Simulation summary

With PBEsol, we obtain for B2NP (P3m1) (-1% uniaxial strain along [1-100]) an a of 2.856 Å, a cell length c of 4.857 Å, a volumetric mass density of 3.205 g cm⁻³, an average nearest-neighbor distance of 1.681 Å, a shortest P–X distance (X in the first shell) of 1.837 Å and a longest P bond length in the first coordination shell of 1.975 Å.

With PBEsol, we obtain for CuBiSeO (P4/nmm) (remark: doubtful: the gap is so narrow that the bands may be inverted) a hole effective mass m_h* harmonically averaged over directions of 0.541 m₀. As measured, it has a hole mass of 0.8 m_e (polycrystal, 298 K, density-of-states, undoped, single parabolic band analysis with acoustic phonon scattering, Seebeck and carrier concentration).